Simulation summary

Compound & Symmetry & Case & Functional & Remark & Substitution energy E_sub [eV] \\
\hline
InGaAl2O6 & R3m & Si substituting for In, 1 in 4 & SevenNet-l3i5 (machine-learned potential) & - & -1.91 \\
Ca1 Ga6 Pt4 & P6̄m2 & Pt-site Ag (10-fold site), 1 in every 12 substituted & MACE-MPA-0 (machine-learned potential) & - & 1.57 \\
LaTaN2O & Pmc21 & Zr substituting for La (8-fold site), 1 in 8 & MACE-MPA-0+D3(BJ) (machine-learned potential) & doubtful & 1.39 \\
alpha-Na₃AlF₆ & - & Al-site Ge, 1 in every 4 substituted & PET-OMat-S (machine-learned potential) & - & 6.28 \\